First-principles data

crystal, space group, functional, formation energy [eV/atom]
monoclinic CdMnI₄, "C2/m, no. 12", r²SCAN+rVV10, -0.76